Calculated properties

When the (010) surface plane of Al2Si2O7 in C2/m (thickness t = 12.2 Å) is calculated with rigid-ion Morse (force field), the γ_surf is 2.39 J/m2.
We ran MACE-MPA-0 (machine-learned potential) on the (100) surface plane of LaAgSb2 (lanthanum silver antimonide) in P4/nmm (thickness t = 4.4 Å) and found that its γ_surf is 0.69 J/m2.
We ran r2SCAN+SOC on the (110) surface plane of intermetallic Mg4ZrAg5 in P4/mmm (thickness t = 6.8 Å) (remark: doubtful: it includes the strain energy of another functional's geometry) and found that its γ_surf is 1.05 J/m2.
We ran PET-OMat-S (machine-learned potential) on the (111) surface plane of Tl2ReCl6 (thallium rhenium chloride) in Fm-3m (thickness t = 16.9 Å) (remark: not the ground state) and found that its γ_surf is 0.03 J/m2.
When the (11-20) surface of CaPtAs in P-6m2 (8.4 Å film) is calculated with DFT-LDA (remark: doubtful: it includes the strain energy of another functional's geometry), the γ_surf is 1.23 J/m2.
When the (110) surface of Fe2Pd8Au in C2/m (11.2 Å film) is calculated with HSE12 (remark: doubtful: it includes the strain energy of another functional's geometry), the γ_surf is 1.52 J/m2.
We ran MACE-MPA-0 (machine-learned potential) on the (001) surface plane of MnZrS3 (manganese zirconium sulfide) in P2_1/m (thickness t = 14.4 Å) and found that its γ_surf is 0.26 J/m2.
When the (010) surface of Au3InAl in P21/m (6.4 Å film) is calculated with GGA-PBEsol, the γ_surf is 0.93 J/m2.